Calculated properties

r2SCAN on HSE06 geometries run on diamond cubic Si [Fd-3m], Sb on Si's site next to interstitial N, charge +1, spin 1/2, about Cs symmetry, nucleus: Si with 1 N at 1.73 Å and 2 Si at 2.29 Å, with the most spin (remark: sensitive to the k-mesh; the isotropic part lacks core polarization) finished: ²⁹Si isotropic hyperfine coupling constant = -173 MHz, anisotropic ²⁹Si hyperfine constant b (A∥ = a + 2b) = -47.6 MHz